## beta-gallium sesquioxide (space group C2/m, #12), Ag dopant on a Ga site, Ga site in a shell of 6 O, mean radius 2.00 Å, charge states -1 and -2 with net moments of 1 μB and 0 μB respectively
DD-r²SCAN results
mass-weighted displacement ΔQ between the charge states (-1/-2): 3.63 amu^½ Å
largest displacement of an atom between the charge states (-1/-2): 0.30 Å

## bare molybdenum(110), dicarbonyl(methylcyclopentadienyl)(nitrosyl)molybdenum adsorbed on a full inhibitor layer of bis(dimethylamino)dimethylsilane (bound by SiMe2(NMe2)2 → SiC6H17N2* + ½ H2; 2.0 per nm²), in-plane cell area 1.54 nm²
optB88-vdW//r²SCAN+rVV10 results
remark: not checked against measurements
molecular adsorption energy (negative if bound): -0.86 eV

## non-crystalline In–Ga–Zn oxide with [In]:[Ga]:[Zn] = 4:1:1, O atom (bonded to 3 In; 2.88 Å from the defect) at interstitial H (charge -1; as a hydroxyl; nearest metals Zn at 2.5 Å, In at 2.8 Å, In at 2.8 Å, Ga at 3.0 Å and Ga at 3.1 Å)
r2SCAN results
remark: such values missed their lab check; a learned potential made the glass; it may ionize in a larger cell; metals trap two of the electrons, and in HSE06 such forms are almost never as stable as charge +1
quadrupole coupling C_Q of ¹⁷O: 5.46 MHz
field-gradient asymmetry η: 0.35

## Sc-substituted polar orthorhombic ZrO2 with Sc on 6.25% of cation sites and 1.56% of the O sites vacant to compensate it, -3% biaxial strain relative to the polar phase's (001) plane, lowest-energy orientation for this phase, one Zr30Sc2O63 SQS cell
r²SCAN+rVV10 results
remark: not checked against measurements
energy relative to the polar Pca21 film: -61.6 meV per formula unit